According to LDA, antipolar orthorhombic (Pbca) Hf0.5Zr0.5O2 with Ca on 3.12% of the cation sites and compensating vacancies on 1.56% of the O sites (clamped to the polar phase's (001) plane at 0% biaxial strain, in its own lowest orientation, one quasi-random Zr16Hf15CaO63 cell) (remark: not checked against measurements) has a min(apc, bpc, cpc) of 5.001 angstrom, an intermediate pseudocubic lattice parameter of 5.027 angstrom and a longest cell edge in the pseudocubic setting of 5.199 angstrom. According to PBEsol, monoclinic (P21/c) ZrO2 with Al on 6.25% of the cation sites, Si on 3.12% of the cation sites and compensating vacancies on 1.56% of the O sites (stress-free, one quasi-random Zr29Al2SiO63 cell) (remark: not checked against measurements) has a min(apc, bpc, cpc) of 5.119 angstrom, an intermediate pseudocubic lattice parameter of 5.128 angstrom and a longest cell edge in the pseudocubic setting of 5.332 angstrom. At the r²SCAN+rVV10 level, Sc/Ta co-substituted HfO2 (monoclinic, P21/c) with cation fractions of 3.12% and 3.12%, respectively (stress-free, one quasi-random Hf30ScTaO64 cell) (remark: not checked against measurements) shows a min(apc, bpc, cpc) of 5.085 angstrom, an intermediate pseudocubic lattice parameter of 5.178 angstrom and a longest cell edge in the pseudocubic setting of 5.256 angstrom. According to r2SCAN, tetragonal (P42/nmc) Hf0.5Zr0.5O2 with uncompensated vacancies on 1.56% of the O sites (clamped to the polar phase's (001) plane at 0% biaxial strain, in its own lowest orientation, one quasi-random Hf16Zr16O63 cell) (remark: not checked against measurements) has a min(apc, bpc, cpc) of 5.052 angstrom, an intermediate pseudocubic lattice parameter of 5.071 angstrom and a longest cell edge in the pseudocubic setting of 5.264 angstrom. According to HSE06, monoclinic (P21/c) HfO2 with Dy on 12.5% of the cation sites and compensating vacancies on 3.12% of the O sites (stress-free, one quasi-random Hf28Dy4O62 cell) (remark: not checked against measurements) has a min(apc, bpc, cpc) of 5.175 angstrom, an intermediate pseudocubic lattice parameter of 5.204 angstrom and a longest cell edge in the pseudocubic setting of 5.331 angstrom. According to PBEsol, tetragonal HfO2 in P42/nmc with Ca at 3.12% of the cation sites, compensating O vacancies at 1.56% and non-compensating O vacancies at 1.56% of the O sites (stress-free, one quasi-random Hf31CaO62 cell) (remark: not checked against measurements; the tetragonal cell is distorted, and is tetragonal only on average) has a min(apc, bpc, cpc) of 5.061 angstrom, an intermediate pseudocubic lattice parameter of 5.070 angstrom and a longest cell edge in the pseudocubic setting of 5.157 angstrom. According to PBEsol, Ba-doped tetragonal (P42/nmc) Hf0.5Zr0.5O2 with Ba on 3.12% of cation sites and compensating vacancies on 1.56% of O sites (clamped to the polar phase's (001) plane at +1% biaxial strain, in its own lowest orientation, one quasi-random Zr16Hf15BaO63 cell) (remark: not checked against measurements; the tetragonal cell is distorted, and is tetragonal only on average) has a min(apc, bpc, cpc) of 5.088 angstrom, an intermediate pseudocubic lattice parameter of 5.095 angstrom and a longest cell edge in the pseudocubic setting of 5.315 angstrom. According to r²SCAN+rVV10, monoclinic (P21/c) HfO2 with In on 3.12% of the cation sites and Ta on 3.12% of the cation sites (stress-free, one quasi-random Hf30InTaO64 cell) (remark: not checked against measurements) has a min(apc, bpc, cpc) of 5.089 angstrom, an intermediate pseudocubic lattice parameter of 5.182 angstrom and a longest cell edge in the pseudocubic setting of 5.259 angstrom. According to r2SCAN, the antipolar Pbca phase of HfO2 with Ba substituted on 3.12% of the cation sites and 1.56% of the O sites vacant for charge compensation (clamped to the polar phase's (001) plane at +1% biaxial strain, in its own lowest orientation, one quasi-random Hf31BaO63 cell) (remark: not checked against measurements) has a min(apc, bpc, cpc) of 4.989 angstrom, an intermediate pseudocubic lattice parameter of 5.083 angstrom and a longest cell edge in the pseudocubic setting of 5.322 angstrom. According to LDA, antipolar o-ZrO2 (Pbca) containing 6.25% La and 3.12% Ge on a cation basis plus compensating V_O on 1.56% of the O sublattice (stress-free, one quasi-random Zr29La2GeO63 cell) (remark: not checked against measurements) has a min(apc, bpc, cpc) of 5.013 angstrom, an intermediate pseudocubic lattice parameter of 5.064 angstrom and a longest cell edge in the pseudocubic setting of 5.216 angstrom. At the r2SCAN level, Ce-doped monoclinic ZrO2 (P21/c) with 12.5% of cation sites substituted (clamped to the polar phase's (001) plane at +2% biaxial strain, in its own lowest orientation, one quasi-random Zr28Ce4O64 cell) (remark: not checked against measurements) shows a min(apc, bpc, cpc) of 5.218 angstrom, an intermediate pseudocubic lattice parameter of 5.226 angstrom and a longest cell edge in the pseudocubic setting of 5.429 angstrom. At the LDA level, non-polar orthorhombic (Pbcn) HfO2 with Sc on 12.5% of the cation sites and F on 6.25% of the anion sites (stress-free, one quasi-random Hf28Sc4O60F4 cell) (remark: not checked against measurements) shows a min(apc, bpc, cpc) of 4.879 angstrom, an intermediate pseudocubic lattice parameter of 5.154 angstrom and a longest cell edge in the pseudocubic setting of 5.640 angstrom.